| Formula | Case | Method | Remark | Result |
|---|---|---|---|---|
| W(110) at a terrace loading of 0.9 F/nm² | etch step *WO + *F → WOF(g) (the W is an adatom, and takes F from the terrace), surface area of 1.13 nm² per cell | r2SCAN+rVV10 | the saddle may be that of another motion | r(W-F) at the TS, bond formed 3.13 Å; minimum possible magnitude of the TS imaginary frequency 174 1/cm |
| near-surface P out-diffusion in Rh(111) | 1.8 P atoms/nm² coverage, out of the favoured site 2.15 to 4.3 Å below the surface into the favoured surface site | r2SCAN+rVV10 + harmonic transition-state theory on rescaled rev-vdW-DF2 geometries and vibrations | not checked against measurements; the slab may have a lower magnetic state; the saddle leads to a state with a displaced host atom | base-10 logarithm of the rate constant in s⁻¹ at 200 °C 5.0; base-10 logarithm of the rate constant in s⁻¹ at 300 °C 6.4; base-10 logarithm of the rate constant in s⁻¹ at 400 °C 7.4 |
| bare Ge(100), with buckled dimers (p(2×2)) | one impact of a neutral 15 eV Ar atom, incident along the normal, aimed at a point 0.1 Å from the highest Ge atom, on a line that passes 0.10 Å from Ge at the top and 1.87 Å from Ge 1.6 Å below the top, slab at 0 K, at the moment of the greatest force on the projectile | PBEsol on r2SCAN geometries | not checked against measurements; one trajectory, not a mean | E<sub>pot</sub> − E<sub>pot</sub>(slab at rest, projectile at ∞) 8.87 eV |
| a single W adatom on Al(111) with Mg in a quarter of its top layer | - | r2SCAN+rVV10 | not checked against measurements; the adatom is metastable, as it's lower once it enters or rearranges the surface; a lower route may have been missed; functionals disagree on its spin; the added element's arrangement is assumed | surface exchange barrier 0.269 eV |